Cu on Mo's site in free-standing monolayer 2H-MoS2
functional: HSE06
remark: the spin is unsure; may be a broken-symmetry spin state; such sites, shapes and spins missed their lab check
net magnetic moment from spin at q = -2: 1 Bohr magnetons

amorphous In-Ga-Zn oxide (In:Ga:Zn = 1:2:1), Zn atom (bonded to 4 O; 3.42 Å from the defect) at an O vacancy holding one H (charge +1; as H on metal; the missing O was bonded to 1 In, 1 Ga and 1 Zn; nearest metals Ga at 1.7 Å, Zn at 1.9 Å, In at 2.9 Å, Zn at 3.5 Å and Ga at 3.5 Å)
functional: r2SCAN
remark: such values missed their lab check; a learned potential made the glass; includes a lasting rearrangement of the glass
⁶⁷Zn NQCC (C_Q): 18.9 MHz
asymmetry parameter of the nuclear quadrupole interaction: 0.68